Computed values

[hybrid DFT (HSE06)] MgZnSe2 (magnesium zinc selenide) (No. 115), Hf substitutional on Zn (HfZn), an ordered alloy, with the pure elements as reservoirs (remark: a hybrid suits this metal reservoir poorly; not checked against measurements): formation energy with Fermi level in mid gap = 0.01 eV, most stable charge with Fermi level in mid gap = 2 e, formation energy with Fermi level at valence band top (charge +2) = -2.93 eV, formation energy with Fermi level at valence band top (charge +1) = -0.95 eV, formation energy with Fermi level at valence band top (charge 0) = 1.80 eV
[r2SCAN with HSE06 band edges] rhombohedral TiBaO3, Si substitutional on Ba (SiBa), with the pure elements as reservoirs (remark: not checked against measurements): formation energy with Fermi level in mid gap = 2.69 eV, most stable charge with Fermi level in mid gap = 2 e
[hybrid DFT (HSE06)] GaAl3P4 (gallium aluminum phosphide) (No. 215), Mg interstitial (Mg(i)), an ordered alloy, with the pure elements as reservoirs (remark: a lower state may be missing; not checked against measurements): formation energy with Fermi level in mid gap = 1.26 eV, most stable charge with Fermi level in mid gap = 2 e, formation energy with Fermi level at valence band top (charge +2) = -1.05 eV, formation energy with Fermi level at valence band top (charge 0) = 2.55 eV
[rev-vdW-DF2 with HSE06 band edges] Al3InAs4 (No. 215), Br atom occupying an As lattice site, chemically ordered alloy, elemental reservoirs (Δμ_i = 0 for all species) (remark: not checked against measurements): formation energy with Fermi level in mid gap = 1.29 eV, most stable charge with Fermi level in mid gap = 2 e
[rev-vdW-DF2 with HSE06 band edges] Zn4SeS3 (No. 215), Mo interstitial (Mo(i)), an ordered alloy, with the pure elements as reservoirs (remark: a lower state may be missing; not checked against measurements): formation energy with Fermi level in mid gap = 4.26 eV, most stable charge with Fermi level in mid gap = 1 e
[rev-vdW-DF2 with HSE06 band edges] Al8SbAs7 (No. 216), Ge substitutional on Al (GeAl), an ordered alloy, on the 16e site with 3 As + 1 Sb neighbours at a mean 2.49 Å, with the pure elements as reservoirs (remark: not checked against measurements): formation energy with Fermi level in mid gap = 1.05 eV, most stable charge with Fermi level in mid gap = 1 e
[r2SCAN with HSE06 band edges] luzonite-type AlGa3As4, Pt substitutional on Ga (PtGa), an ordered alloy, in the growth that favours it most, with chemical potentials relative to the elements of -1.24 eV for Pt and -0.64 eV for Ga (remark: not checked against measurements): formation energy with Fermi level in mid gap = 2.64 eV
[rev-vdW-DF2 with HSE06 band edges] InAl3P4 (indium aluminum phosphide) (No. 215), F substitutional on P (FP), an ordered alloy, with the pure elements as reservoirs (remark: not checked against measurements): formation energy with Fermi level in mid gap = -1.76 eV, most stable charge with Fermi level in mid gap = 0.00 e
[rev-vdW-DF2 with HSE06 band edges] Aurivillius-phase SrBi2Ta2O9 (Cmc21), Sc on Ta's site, with the pure elements as reservoirs (remark: not checked against measurements): formation energy with Fermi level in mid gap = 1.31 eV, most stable charge with Fermi level in mid gap = -2 e
[rev-vdW-DF2 with HSE06 band edges] Ge4SeS3 (No. 2), Ru substitutional on Ge (RuGe), an ordered alloy, on the 2i site with 3 S neighbours at a mean 2.44 Å, with the pure elements as reservoirs (remark: not checked against measurements): formation energy with Fermi level in mid gap = 1.08 eV, most stable charge with Fermi level in mid gap = 0.00 e